| Crystal | Space group | Case | Functional | Remark | Smallest-magnitude principal value of the ⁹¹Zr hyperfine tensor [MHz] | Zirconium-91 principal hyperfine coupling (intermediate in magnitude) [MHz] | ⁹¹Zr hyperfine interaction tensor eigenvalue of greatest magnitude [MHz] |
|---|---|---|---|---|---|---|---|
| monoclinic zirconia | - | complex formed by a Ti atom occupying a Zr lattice site and an O vacancy defect (Ti_Zr–Vac_O), charge 0, spin 1, on the O site with 3 Zr at a mean 2.09 Å, about C1 symmetry, nucleus: Zr with 6 O at 2.04 to 2.16 Å, 4.14 Å from the atom with the most spin | hybrid DFT (HSE06) | hardly checked against measurements for such a metal; the isotropic part is numerically unsure by about 3 MHz; the isotropic part lacks core polarization | -17.1 | -19.5 | -29.9 |
| HfZrO4 | Pc | Sc on Hf's site next to a vacancy of O, polar orthorhombic phase, Hf and Zr in alternate (001) planes, charge 0, spin 1/2, on the O site with 2 Hf and 1 Zr at a mean 2.11 Å, about C1 symmetry, nucleus: Zr with 7 O at 2.04 to 2.28 Å, 3.54 Å from the atom with the most spin | hybrid DFT (HSE06) | the isotropic part is numerically unsure by about 3 MHz; the isotropic part lacks core polarization | -10.7 | -11.5 | -12.7 |